r2SCAN run on amorphous InGaZnO4 (cooled at 270 K/ps), In atom (bonded to 5 O and 1 H; to 6 O without the defect; 2.29 Å from the defect) at an O vacancy holding one H (charge -1; as H on metal; the missing O was bonded to 2 In and 2 Zn; nearest metals Zn at 1.8 Å, In at 2.1 Å, Zn at 2.1 Å, In at 2.4 Å and Ga at 3.3 Å) (remark: not checked against measurements; a learned potential made the glass; it may ionize in a larger cell; metals trap two of the electrons, and in HSE06 such forms are almost never as stable as charge +1; without the cell's charged background, about 0.2 eV higher per unit of positive charge; with the core hole its sign may differ) finished: initial-state In 1s binding-energy shift (relative to its element's mean in the defect-free film) = 0.03 eV, initial-state In 1s binding-energy shift (relative to the same atom without the defect) = 0.27 eV